[ωB97M-V//r2SCAN+rVV10] SiH3(NMe2) adsorbed on Si(111), with one Cl on each top Si atom, coverage 0.87 per nm², intact (remark: not checked against measurements): adsorption energy (negative if bound) = -0.37 eV
[ωB97M-V/SMD//B3LYP-D4] the aqueous cleavage of the Si-Si bond of Si(OH)3-SiH2CH3 (a cluster model of carbon-doped silicon) by OH⁻, 3 further explicit waters, etchant at 1 mol/L, associative path (remark: this method missed its lab check): Gibbs energy of the reactant complex relative to the separated reactants (25 °C) = -8.7 kJ/mol, Gibbs energy of the first transition state relative to the separated reactants (Si-O forms, 25 °C) = 34.4 kJ/mol, Gibbs energy of the intermediate relative to the separated reactants (adduct, 25 °C) = 19.0 kJ/mol, Gibbs energy of the second transition state relative to the separated reactants (Si-Si breaks and H transfer, 25 °C) = 38.5 kJ/mol, Gibbs energy of the product complex relative to the separated reactants (25 °C) = -128.2 kJ/mol
[ωB97M-V/SMD//B3LYP-D4 with no outer waters] [Ba(OH)2(H2O)5] species in an aqueous medium, distorted capped trigonal prismatic, singlet: intrinsic atomic orbital charge on Ba = 1.87 e, mean intrinsic atomic orbital charge per hydroxide ligand = -0.78 e, mean intrinsic atomic orbital charge per water ligand = -0.06 e, intrinsic atomic orbital charge on the most positive H = 0.424 e
[r²SCAN] O_i at the tetragonal MoSi2(110)/N-terminated WC-type TaN(0001) coincidence-lattice interface, one solute atom per 0.71 nm², matched at 4:9 surface cells, rotated by 0.1°, TaN strained by 2.8% and 2.5% (remark: this method missed its lab check; an idealized interface, with no sites tried inside the TaN; the fracture surfaces are metastable; the host has moments that may be an artifact): Rice-Wang change in the work of separation per solute atom (negative if embrittling) (solute on the TaN fracture surface) = -0.92 eV, change in the work of separation per area (solute on the TaN fracture surface) = -0.21 J/m²
[rev-vdW-DF2//r2SCAN+rVV10] Si0.5Ge0.5(100)-(2×1), with one H on each dimer atom, after replacing 0.8 H per nm² by Cl, removal of one surface atom as SiCl(g), 1.23 nm² cell (remark: not checked against measurements; an upper bound; one random arrangement of the alloy): removal energy (at the easiest site found, with any ligands taken from the surface) = 5.12 eV
[HSE06-D3(BJ)//r2SCAN+rVV10] amorphous Si3N4 with 4.3×10¹⁴ cm⁻² NH2 and 4.3×10¹⁴ cm⁻² NH, reaction N-H* + Ru(tmm)(CO)3 → N-Ru(CO)3(tmm·H)* (Ru(tmm)(CO)3 = tricarbonyl(trimethylenemethane)ruthenium) at a full inhibitor layer of butylamine (bound by BuNH2 → C4H11N*; 1.7 per nm²), 1.16 nm² cell (remark: not checked against measurements; its edge-sharing tetrahedra may be unusually reactive; one patch of a glass that a learned potential made; other bonds change too; the slab has a lower form): reaction energy (from the separated reactants to the adsorbed products) = -0.77 eV
[RPBE on rev-vdW-DF2 geometries] single Al atom on freestanding 1H-TaS2 monolayer with one S vacancy in the top S layer (remark: not checked against measurements): barrier to pass through the sheet from where it lands (from above) = 2.98 eV, barrier to pass through the sheet from where it lands (from below) = 2.70 eV
[r²SCAN] scandium trialuminide (Pm-3m), L12 structure, in tension along [111], other stresses relaxed: transverse strain (along [1-10], at 15% tensile strain) = -1.3 %, transverse strain (along [1-10], at 17.5% tensile strain) = -1.5 %, transverse strain (along [1-10], at 20% tensile strain) = -1.6 %, transverse strain (along [1-10], at 22.5% tensile strain) = -1.7 %, transverse strain (along [1-10], at 25% tensile strain) = -1.8 %
[ωB97X-D3(BJ)] intermediate of the gas-phase ligand exchange WH2Cp2 + AlCl3 → WH2CpCl + AlCpCl2, singlet, with both the old and the new bonds: Al-C distance (bond that the reaction forms) = 1.95 Å, Al-C Mayer bond order (bond that the reaction forms) = 0.96
[ωB97M-V/SMD//B3LYP-D4 with 12 explicit outer waters and a learned potential's vibrations] the aqueous conversion of [In(C3H4N2)(OH)(H2O)4]²⁺ (octahedral, singlet, ligand bound by 1 ring N, protonated at ring N) to [In(C3H4N2)(OH)(H2O)5]²⁺ (pentagonal bipyramidal, singlet, ligand bound by 1 ring N, protonated at ring N), balanced by liquid water; ligand, in any protonation state: imidazole (remark: not checked against measurements; unsure by about 10 kJ/mol): standard Gibbs energy change at 25 °C = 16.0 kJ/mol
[ωB97X-D3(BJ)] gaseous MgCl(OH)⁻, doublet, anion of: chloro(hydroxo)magnesium: harmonic wavenumber (mode 1 of 6 in ascending order) = 137 cm-1, harmonic wavenumber (mode 2 of 6 in ascending order) = 263 cm-1, harmonic wavenumber (mode 3 of 6 in ascending order) = 347 cm-1, harmonic wavenumber (mode 4 of 6 in ascending order) = 472 cm-1, harmonic wavenumber (mode 5 of 6 in ascending order) = 627 cm-1, harmonic wavenumber (mode 6 of 6 in ascending order) = 3934 cm-1
[r2SCAN+rVV10] Y-Nb co-doped m-ZrO2 (P21/c), 3.12 cat% Y and 3.12 cat% Nb, stress-free, one quasi-random Zr30YNbO64 cell (remark: not checked against measurements): mean optical permittivity = 4.92